{"compound": "ordered Cd0.5Hg0.25Zn0.25Se0.75S0.25", "space_group": "Pmm2, no. 25", "method": "DFT (LDA)", "atomic volume [Å3/atom]": 25.1}
{"compound": "AlAsO4", "space_group": "Fd-3m, no. 227", "method": "DFT-r2SCAN", "electron effective mass [m_e]": 0.37}
{"compound": "ScZrTaO6", "space_group": "P42nm, no. 102", "system": "+1.2% isotropic strain within the (001) plane", "method": "DFT-HSE06", "atomic volume [Å3/atom]": 12.3}
{"compound": "Ca2Rh2Ag", "space_group": "Immm, no. 71", "method": "DFT-PBEsol", "atomic volume [Å3/atom]": 20.5}